DFT results

crystal; system; functional; remark; result
In_Ti in γ-TiAl(110) (Al termination, site depth 4.2 Å); Miller indices refer to the four-atom cell; BEEF-vdW on rescaled rev-vdW-DF2 geometries; the same calculation in rev-vdW-DF2 missed its lab check on pure metals; energy change on replacing one titanium atom with indium drawn from gaseous InH3 less 3/2 H2, the removed atom going to solid titanium -0.90 eV
adsorbed cyclo-CH2CH2CH2CHCH on the (0001) surface of cobalt; -; optB88-vdW//rev-vdW-DF2; the same calculation in rev-vdW-DF2 missed its lab check on binding energies; "adsorption Gibbs free energy ΔG_ads(T, p) at T = 200 °C and p = 10 Pa, harmonic approximation 0.23 eV; adsorption Gibbs free energy ΔG_ads(T, p) at T = 300 °C and p = 10 Pa, harmonic approximation 0.51 eV; adsorption Gibbs free energy ΔG_ads(T, p) at T = 400 °C and p = 10 Pa, harmonic approximation 0.78 eV"